O (space group P42/mnm) / HSE06 / theoretical E$_g$^dir 4.50 eV
rhombohedral Y$_8$As$_3$PTe$_4$ (space group R$\bar{3}$m) / r2SCAN+rVV10 / plasma frequency 3.73 eV / root mean square (RMS) electron velocity on the Fermi surface 6.05 ×10⁵ m/s / interconnect figure of merit ρλ 22.5 ×10⁻¹⁶ Ω m² / lowest free-carrier plasma energy 2.80 eV / maximum plasma frequency 4.12 eV / electrical resistivity times electron mean free path (ρ·λ) for transport along the best axis 18.7 ×10⁻¹⁶ Ω m²